r2SCAN+rVV10 run on Cs10Mg7Zn3As10 (space group P-4m2) finished: cell volume per atom = 29 Å³/atom
band alignment (HSE06, as a correction to r2SCAN+rVV10) run on Ag₂CdSSiTe₃ (space group Cm, #8), (221) surface (remark: a learned potential puts a cut that couldn't be used 0.07 J/m² lower) finished: HER driving force of conduction-band electrons at pH 7 from HSE06 = -0.12 eV, band-edge overpotential for oxygen evolution χ(O₂) at pH 7 (HSE06) = 0.19 eV, lower of the HER and OER driving forces at pH 7 for the most stable facet (HSE06) = -0.12 eV
r2SCAN+rVV10 run on MgAl4As4Te (space group Cmc21) finished: calculated band-gap energy = 2.0 eV
r2SCAN+rVV10 run on CsP₂Si₃ (space group Amm2, #38) finished: E_f = -0.3 eV/atom
DFT-HSE06 run on KSr2Y2Ge2O8(AsO4) (space group I41/acd) finished: calculated Eg^dir = 4.99 eV, calculated band gap with SOC = 4.98 eV, density = 4.67 g/cc, formation energy with respect to competing phases = 21 meV atom⁻¹
DFT-r2SCAN run on GaGe₃NbTi (space group C2, #5) finished: cell volume per atom = 16 Å³/atom
DFT-r2SCAN run on Ge₄K₈O₁₇Zn₄ (space group P2₁, #4) finished: calculated band-gap energy = 3.1 eV
DFT-HSE06 run on ordered Mg₀.₂₅Cd₀.₇₅Te (space group R3m, #160) finished: calculated band-gap energy = 1.8 eV
DFT-r2SCAN run on AuPdTi₆ (space group Pm3̄, #200) finished: mean E_vac for a set of vacancies = 2.52 eV
DFT-PBEsol run on CHfTi (space group P6₃/mmc, #194), (0001) surface finished: specific surface energy = 2.0 J/m^2
r2SCAN+rVV10 run on Bi2HgO4 (space group C2/m) finished: cell volume per atom = 16 Å³/atom
r2SCAN+U+rVV10 run on Co₂O₃ (space group C2/m, #12), ISPIN = 1 finished: cell volume per atom = 9 Å³/atom
DFT-r2SCAN run on In₂Mn₃Pd₂Rh₄Sn (space group Pmmn, #59) finished: cell volume per atom = 16 Å³/atom
DFT-r2SCAN run on Ca₆Co₄Li₂Mg₂MnO₃₂Si₈Y (space group P1, #1) finished: formation energy with respect to competing phases = 45 meV atom⁻¹
DFT-r2SCAN run on AuO₃V (space group Pbcm, #57), (100) surface finished: ionisation energy = 5.7 eV
DFT-r2SCAN run on TmAuS2 (space group Pnma) finished: E_f = -1.5 eV/atom